Simulation summary

When NaNdMo2O8 (space group I-4) is calculated with Boltzmann equation in the hybrid HSE06, the share of the lattice thermal conductivity that is tunnelling between modes at 300 K by the Boltzmann equation in HSE06 is 14.63 %, the ratio of the best direction's lattice thermal conductivity to the worst's at 300 K by the Boltzmann equation in HSE06 is 1.25, the lattice thermal conductivity in its worst direction at 300 K by the Boltzmann equation in HSE06 is 1.91 W/(m K), the mean width of the phonons, as a share of their frequency, at 300 K by the Boltzmann equation in HSE06 is 3.08 % and the mean lattice thermal conductivity in HSE06 at 300 K is 2.23 W/(m K).
When Mo5As4 (space group I4/m) is calculated with r²SCAN, the highest vibration at Γ, without the longitudinal shift is 323 cm⁻¹.
We ran r²SCAN, from the optical spectrum on ZrFe3Si2 (space group C2/m) and found that its plasma energy of the free electrons is 1.72 eV.
When NaGe2N3 (space group Cmc2_1) is calculated with r²SCAN, the lattice thermal conductivity along a at 300 K by the Boltzmann equation in r2SCAN is 25.00 W/(m K), the lattice thermal conductivity along b at 300 K by the Boltzmann equation in r2SCAN is 31.48 W/(m K), the lattice thermal conductivity along c at 300 K by the Boltzmann equation in r2SCAN is 32.79 W/(m K), the free path beyond which half of the heat is carried at 300 K by the Boltzmann equation in r2SCAN is 171.2 nm, the mean lattice thermal conductivity with one isotope of each element at 300 K by the Boltzmann equation in r2SCAN is 30.60 W/(m K) and the share of the heat-carrying phonons' scattering that is by four-phonon collisions at 300 K by the Boltzmann equation in r2SCAN is 6.2 %.
We ran r²SCAN on the (110) surface of Sr7Pb3N2 (space group Pmna) and found that its work function is 2.46 eV.
When L21 Co2TiGe is calculated with r²SCAN, the density is 8.11 g/cm³, the energy above competing phases is -51 meV/atom, the cohesive energy is 4.99 eV/atom and the states at Fermi level is 0.20 per eV per atom.
When delafossite YCuO2 (space group R-3m) is calculated with Boltzmann equation in the hybrid HSE06, the share of the lattice thermal conductivity that is tunnelling between modes at 300 K by the Boltzmann equation in HSE06 is 0.45 % and the mean width of the phonons, as a share of their frequency, in HSE06 at 300 K is 1.5 %.
We ran strained cells' stresses (r²SCAN) on ZnGeAsP (space group Cc) (temperature: 600, bands: hse06, carriers: electrons, doping: 19) and found that its longitudinal modulus, as AMSET was given it is 143 GPa.
When Hf4GaN2 (space group P63/mmc) is calculated with r²SCAN, the shear modulus is 111 GPa and the Young's modulus is 276 GPa.
When Zr3Al3C5 (space group P6_3/mmc) is calculated with r²SCAN, the net magnetic moment is 0.00 μB/atom.
When the (0001) surface of Ti3Al2 (space group R-3m) is calculated with r²SCAN, the surface energy is 2.13 J/m2.
We ran r²SCAN on ZrAuCd (space group P6_3/mmc) and found that its formation energy is -0.47 eV/atom.
We ran r²SCAN+rVV10 on MgMnF6 (space group R-3) and found that its formation energy is -3.16 eV/atom.
When ZnAlPS (space group R3m) is calculated with r²SCAN, the lattice thermal conductivity along a at 300 K by the Boltzmann equation in r2SCAN is 22.66 W/(m K), the lattice thermal conductivity along b at 300 K by the Boltzmann equation in r2SCAN is 22.66 W/(m K), the lattice thermal conductivity along c at 300 K by the Boltzmann equation in r2SCAN is 19.44 W/(m K), the free path beyond which half of the heat is carried at 300 K by the Boltzmann equation in r2SCAN is 159.5 nm, the mean lattice thermal conductivity with one isotope of each element at 300 K by the Boltzmann equation in r2SCAN is 22.41 W/(m K) and the share of the heat-carrying phonons' scattering that is by four-phonon collisions at 300 K by the Boltzmann equation in r2SCAN is 8.3 %.
We ran r²SCAN+rVV10 on CdGaSbTe (space group Pca2_1) (temperature: 300) and found that its lattice thermal conductivity in its best direction at 300 K by the Boltzmann equation in r2SCAN is 4.60 W/(m K), its mean lattice thermal conductivity with one isotope of each element at 300 K by the Boltzmann equation in r2SCAN is 4.24 W/(m K), its share of the heat-carrying phonons' scattering that is by four-phonon collisions at 300 K by the Boltzmann equation in r2SCAN is 17.0 %, its free path beyond which half of the heat is carried at 300 K by the Boltzmann equation in r2SCAN is 148.0 nm, its lattice thermal conductivity along a at 300 K by the Boltzmann equation in r2SCAN is 3.99 W/(m K) and its lattice thermal conductivity along b at 300 K by the Boltzmann equation in r2SCAN is 3.99 W/(m K).
When Cu2ZnSiSe2S2 (space group Pc) (temperature: 600, bands: hse06, carriers: electrons, doping: 19) is calculated with phonons at Γ and the response to a field (r²SCAN), the static permittivity, as AMSET was given it is 9.4 and the polar phonon's effective energy is 34 meV.